First-principles data

Formula	Space group	System	Functional	Film's refractive index n at 193 nm	Film's extinction coefficient k at 193 nm
orthorhombic chromium orthovanadate	-	gap: HSE06, wavelength: 193, period: 100, width: 30, height: 300	r2SCAN+U with the gap of HSE06, with independent particles	2.52	1.44
Bi<sub>2</sub>Te	P-3m1, no. 164	gap: HSE06, wavelength: 193, period: 100, width: 30, height: 150	r2SCAN, with independent particles	1.28	1.15
InBa<sub>3</sub>O	Imma, no. 74	gap: HSE06, wavelength: 193, period: 100, width: 30, height: 150	r2SCAN, with independent particles	1.03	0.85
La3O3Se	R-3	gap: G0W0, wavelength: 193, period: 100, width: 30, height: 150	r2SCAN+rVV10 with the gap of G0W0 from r2SCAN, with independent particles	2.43	1.15